Computed values

compound  case  functional  μ_tot [D]
gaseous PH(NEt2)2  name: bis(diethylamino)phosphine  ωB97M-V without VV10//ωB97X-D3(BJ)  1.78
gaseous Nb(C2H5)(CH3)2Cl2  -  ωB97X-D3(BJ)  0.48
gaseous ScEt3  name: triethylscandium  ωB97M-V without VV10//ωB97X-D3(BJ)  0.88
gaseous YCl3(thf)  name: trichloro(tetrahydrofuran)yttrium  ωB97M-V without VV10//ωB97X-D3(BJ)  7.36
gaseous Ti(NH2NH)CpCl2  -  ωB97X-D3(BJ)  4.86
gaseous Mo(NH2)3Cl2  -  ωB97X-D3(BJ)  1.86
gaseous Ru(SiHCl2)(acac)(CO)2  acac: acetylacetonate  ωB97X-D3(BJ)  3.70
gaseous IrH(SiH2Cl)Cl(CO)3  -  ωB97X-D3(BJ)  4.25
gaseous RhHBrCl(CO)2  -  ωB97X-D3(BJ)  0.33
gaseous Cu(nacnac)(SMe2)  name: (dimethyl sulfide)(N,N'-dimethyl-2,4-pentanediiminato)copper  ωB97M-V without VV10//ωB97X-D3(BJ)  3.48
gaseous ZrCl3(hfac)  name: trichloro(hexafluoroacetylacetonato)zirconium  ωB97M-V without VV10//ωB97X-D3(BJ)  3.70
gaseous ZrCl2I2  -  ωB97X-D3(BJ)  0.53